Cu2Bi2O2SSe (P4mm) by HSE06+D3(BJ) -> formation energy per atom -0.78 eV/atom
MgZrZn2 (P4/mmm) by vdW-DF-cx (remark: doubtful: it includes the strain energy of another functional's geometry) -> formation energy per atom -0.22 eV/atom